[HSE06] TaMnSe5 [P2_1/m], [010] axis strained uniaxially by -0.75% (remark: not the ground state): mean density of states in a window of roughly ±0.4 eV centred on EF = 0.172 states/eV per atom, spin polarization near the Fermi level = 61.13 %, maximum spin magnetic moment on a single atom = 4.056 μB
[TM] Cu5Co7 [P3m1], fixed Rh5Co7 cell: mean density of states in a window of roughly ±0.4 eV centred on EF = 0.784 states/eV per atom, spin polarization near the Fermi level = -56.61 %, maximum spin magnetic moment on a single atom = 1.728 μB
[rVV10] PdSe2 [Fd-3m]: mean density of states in a window of roughly ±0.4 eV centred on EF = 0.356 states/eV per atom, energy difference ΔE with respect to the Pnnm phase = 39.16 meV atom⁻¹
[SCAN+rVV10] Mn4Rh4CoIr3Si4 [P-43m]: mean density of states in a window of roughly ±0.4 eV centred on EF = 0.246 states/eV per atom, spin polarization near the Fermi level = 73.97 %, maximum spin magnetic moment on a single atom = 3.760 μB